{"compound": "wurtzite AlN", "system": "Mn at an interstitial site (Mn_i)", "method": "DD-RSH-CAM", "remark": "a lower state may be missing; less sure for a partly filled d or f shell; a charge may not be stable; this method missed its lab check", "(4+/3+) defect level above the top of the valence band [eV]": 0.08, "(4+/3+) defect level below the bottom of the conduction band [eV]": 6.32, "(0/2-) defect level above the top of the valence band [eV]": 6.15, "(0/2-) defect level below the bottom of the conduction band [eV]": 0.24}
{"compound": "wurtzite GaN", "space_group": "P63mc", "system": "Pt on Ga's site, net spin 3 μB at charge 0 and 2 μB at charge -1", "method": "HISS", "remark": "this method missed its lab check", "(0/1-) defect level above the top of the valence band [eV]": 2.72, "(0/1-) defect level below the bottom of the conduction band [eV]": 1.34}
{"compound": "ferroelectric orthorhombic HfO2", "system": "Mo at an interstitial site (Mo_i)", "method": "DD-RSH-CAM", "remark": "a lower state may be missing; less sure for a partly filled d or f shell; this method missed its lab check", "(2+/1+) defect level above the top of the valence band [eV]": 4.05, "(2+/1+) defect level below the bottom of the conduction band [eV]": 3.06, "(1+/0) defect level above the top of the valence band [eV]": 5.04, "(1+/0) defect level below the bottom of the conduction band [eV]": 2.06}
{"compound": "zinc-blende GaAs", "system": "Ga-site Hf (Hf_Ga), net spin 0 μB at charge +1 and 1 μB at charge 0", "method": "HISS", "remark": "this method missed its lab check", "(1+/0) defect level above the top of the valence band [eV]": 1.42, "(1+/0) defect level below the bottom of the conduction band [eV]": 0.29}
{"compound": "zinc-blende ZnSe", "space_group": "F-43m", "system": "H–H complex (H_i–H_i), in its lowest form at each charge", "method": "HSE06", "remark": "the pair may not be bound; not checked against measurements", "(2+/0) defect level above the top of the valence band [eV]": 0.27, "pressure derivative of the (+2/0) level position above the valence-band maximum [meV/GPa]": -85, "pressure coefficient of E_C − ε(+2/0) [meV/GPa]": 158}
{"compound": "bixbyite In2O3", "space_group": "Ia-3", "system": "Be on In's site, on the 24d site with 6 O neighbours at a mean 2.19 Å", "method": "HSE06", "remark": "the host's gap may be too narrow; not checked against measurements", "(3+/2+) defect level above the top of the valence band [eV]": 0.69, "(3+/2+) defect level below the bottom of the conduction band [eV]": 1.92, "(2+/1+) defect level above the top of the valence band [eV]": 0.96, "(2+/1+) defect level below the bottom of the conduction band [eV]": 1.65, "(1+/1-) defect level above the top of the valence band [eV]": 1.51, "(1+/1-) defect level below the bottom of the conduction band [eV]": 1.10}
{"compound": "isolated molybdenum adatom on an unsupported 2H-WS2 monolayer", "method": "rev-vdW-DF2", "remark": "the same atoms are lower as another defect; such values missed their lab check", "(1+/0) defect level above the top of the valence band [eV]": 1.06, "(1+/0) defect level below the bottom of the conduction band [eV]": 0.81, "ε(+1/0) vs. vacuum [eV]": -4.87, "(0/1-) defect level above the top of the valence band [eV]": 1.56, "(0/1-) defect level below the bottom of the conduction band [eV]": 0.30, "ε(0/-1) vs. vacuum [eV]": -4.37}
{"compound": "Zn2SnO4", "space_group": "P4_122", "system": "O-site Br (Br_O), on the 8d site with 3 Zn + 1 Sn neighbours at a mean 2.04 Å", "method": "HSE06 + a hydrogenic model with r2SCAN's band mass", "remark": "the host's gap may be too narrow; this method missed its lab check", "(1+/0) defect level above the top of the valence band [eV]": 3.30, "(1+/0) defect level below the bottom of the conduction band [eV]": 0.03}
{"compound": "zincite (ZnO)", "system": "Mg at an interstitial site (Mg_i)", "method": "r2SCAN with HSE06 band edges + a hydrogenic model with r2SCAN's band mass", "remark": "a lower state may be missing; the host's gap may be too narrow", "(2+/1+) defect level above the top of the valence band [eV]": 2.41, "(2+/1+) defect level below the bottom of the conduction band [eV]": 0.13, "(1+/0) defect level above the top of the valence band [eV]": 2.51, "(1+/0) defect level below the bottom of the conduction band [eV]": 0.03}
{"compound": "In on Sn's site in free-standing monolayer 1T-SnSe2", "method": "r2SCAN+rVV10 with spin–orbit coupling", "remark": "one charge is never the lowest in HSE06 (negative U); such values missed their lab check", "(1+/0) defect level above the top of the valence band [eV]": 0.11, "(1+/0) defect level below the bottom of the conduction band [eV]": 0.97, "ε(+1/0) vs. vacuum [eV]": -6.18, "(0/1-) defect level above the top of the valence band [eV]": 0.40, "(0/1-) defect level below the bottom of the conduction band [eV]": 0.68, "ε(0/-1) vs. vacuum [eV]": -5.90}
{"compound": "α-quartz GeO2", "space_group": "P3121", "system": "interstitial Ta", "method": "HSE06", "remark": "a lower state may be missing; spin-orbit coupling matters here, and is left out; less sure for a partly filled d or f shell; the host's gap may be too narrow; the guest may have taken a host atom's site; this method missed its lab check", "(3+/1+) defect level above the top of the valence band [eV]": 3.26, "(3+/1+) defect level below the bottom of the conduction band [eV]": 2.59}
{"compound": "Rh_W in free-standing monolayer 2H-WSe2", "method": "r2SCAN+rVV10 with spin–orbit coupling", "remark": "such values missed their lab check", "(2+/1+) defect level above the top of the valence band [eV]": -0.67, "(2+/1+) defect level below the bottom of the conduction band [eV]": 2.09, "ε(+2/+1) vs. vacuum [eV]": -5.76, "(1+/0) defect level above the top of the valence band [eV]": 0.17, "(1+/0) defect level below the bottom of the conduction band [eV]": 1.24, "ε(+1/0) vs. vacuum [eV]": -4.92}
{"compound": "beta-Ga2O3", "space_group": "C2/m", "system": "N at an interstitial site (N_i), net spin 0 μB at charge +3 and 1 μB at charge +2, in a metastable form at charge +3", "method": "r²SCAN", "remark": "the same atoms are lower as another defect; this method missed its lab check", "(3+/2+) defect level above the top of the valence band [eV]": 0.37, "(3+/2+) defect level below the bottom of the conduction band [eV]": 2.66}
{"compound": "diamond-cubic Ge", "space_group": "Fd-3m", "system": "Er on Ge's site", "method": "DD-RSH-CAM + a hydrogenic model with r2SCAN's band mass", "remark": "an unsure finite-size correction; spin-orbit coupling matters here, and is left out; this method missed its lab check; 4f levels left out", "(0/1-) defect level above the top of the valence band [eV]": 0.01, "(0/1-) defect level below the bottom of the conduction band [eV]": 0.70}
{"compound": "wurtzite CdSe", "space_group": "P63mc", "system": "Sn on Se's site", "method": "r2SCAN+rVV10 with HSE06 band edges", "remark": "spin-orbit coupling matters here, and is left out; an unsure finite-size correction", "(4+/2+) defect level above the top of the valence band [eV]": 0.36, "(4+/2+) defect level below the bottom of the conduction band [eV]": 1.22}
{"compound": "Pt_Se in free-standing monolayer 2H-MoSe2", "method": "rev-vdW-DF2", "remark": "such values missed their lab check", "(0/1-) defect level above the top of the valence band [eV]": 1.59, "(0/1-) defect level below the bottom of the conduction band [eV]": -0.10, "ε(0/-1) vs. vacuum [eV]": -3.94}
{"compound": "isolated zirconium adatom on an unsupported 2H-MoS2 monolayer", "method": "r2SCAN+rVV10", "remark": "such values missed their lab check", "(2+/1+) defect level above the top of the valence band [eV]": 0.19, "(2+/1+) defect level below the bottom of the conduction band [eV]": 1.58, "ε(+2/+1) vs. vacuum [eV]": -5.97}
{"compound": "rutile SnO2", "system": "Sn-site K (K_Sn)", "method": "r2SCAN with HSE06 band edges + a polaron self-interaction correction", "remark": "an unsure finite-size correction; the host's gap may be too narrow", "(2-/3-) defect level above the top of the valence band [eV]": 2.24, "(2-/3-) defect level below the bottom of the conduction band [eV]": 0.61}
{"compound": "HfZrO4", "space_group": "P-1", "system": "Zr-site Si (Si_Zr), an ordered alloy", "method": "r2SCAN with HSE06 band edges", "remark": "the carriers may be the host's own; a charge may not be stable; the host's gap may be too narrow; the carriers probably lie mostly on the host's atoms", "(4+/2+) defect level above the top of the valence band [eV]": 0.55, "(4+/2+) defect level below the bottom of the conduction band [eV]": 4.83, "(2+/0) defect level above the top of the valence band [eV]": 0.99, "(2+/0) defect level below the bottom of the conduction band [eV]": 4.39}
{"compound": "beta-Si3N4", "system": "N-site S (S_N), on the N site with 3 Si neighbours at a mean 1.74 Å, net spin 1 μB at charge -2 and 0 μB at charge -3, in a metastable form at charge -3", "method": "r²SCAN", "remark": "it has rearranged away from the named sites; one charge is never the lowest (negative U); this method missed its lab check", "(2-/3-) defect level above the top of the valence band [eV]": 3.94, "(2-/3-) defect level below the bottom of the conduction band [eV]": 1.05}
{"compound": "rhombohedral YOF", "space_group": "R-3m", "system": "C on O's site", "method": "r2SCAN with HSE06 band edges", "remark": "an unsure finite-size correction; the host's gap may be too narrow", "(6+/4+) defect level above the top of the valence band [eV]": 1.97, "(6+/4+) defect level below the bottom of the conduction band [eV]": 4.67, "(4+/2+) defect level above the top of the valence band [eV]": 2.65, "(4+/2+) defect level below the bottom of the conduction band [eV]": 3.99}
{"compound": "4H-SiC", "space_group": "P63mc", "system": "O on C's site next to O on C's site, in its lowest form at each charge", "method": "DD-r2SCAN", "remark": "not checked against measurements", "(2+/0) defect level above the top of the valence band [eV]": 2.52, "pressure derivative of the (+2/0) level position above the valence-band maximum [meV/GPa]": 6, "pressure coefficient of E_C − ε(+2/0) [meV/GPa]": -3}
{"compound": "an extra Y atom in amorphous SiO2", "system": "mean over cells' lowest sites", "method": "PBEsol on r2SCAN geometries", "remark": "not checked against measurements; a learned potential made the glass", "(3+/1+) defect level above the top of the valence band [eV]": 1.85, "(1+/0) defect level above the top of the valence band [eV]": 4.43}
{"compound": "zinc-blende AlAs", "space_group": "F-43m", "system": "interstitial Si", "method": "DD-RSH-CAM", "remark": "a lower state may be missing; a charge may not be stable; this method missed its lab check", "(1-/2-) defect level above the top of the valence band [eV]": 2.12, "(1-/2-) defect level below the bottom of the conduction band [eV]": 0.11}